Crystal, Symmetry, System, Method, Theoretical band gap [eV]
RbTlI2, R-3m, "(10-10) surface, 4.3 Å film", optB88-vdW, 1.58
Mg2CoSn, P63/mmc, -, HSE, 0.00
PtTeCl2, #2, "isolated sheet, layer count 4", N12-SX, 1.91
SrCd2Ge2, #139, -, r²SCAN+SOC, 0.00
Au2Ag8In, #12, -, GGA-PBEsol, 0.00
Pt3In2Sb, #63, "(0 1 0) slab, t_film = 3.5 Å", HSE, 0.00
AgTeI, C2/m, "(110) surface, 11.7 Å film", DFT-LDA, 0.00
WTiO4, #26, -, HSE12s+SOC, 0.00
YCu2Si2, -, "(100) film, about 8 Å thick, with Ag for the outermost Cu", HISS, 0.00
Mo3GeSi5, #44, "(0 1 0) slab, t_film = 9.6 Å", r²SCAN, 0.00
Cu7Al3, #12, "(1 0 0) slab, t_film = 12.8 Å", HISS, 0.00
Mo2Ru3Ni, #156, -, vdW-DF3-opt1, 0.00